{"formula": "CaAuIn₂", "sg": "Cmcm", "xc": "DFT-r2SCAN", "remark": "doubtful", "density of states N(E) averaged over approximately EF ± 0.2 eV [states/eV per atom]": 0.308}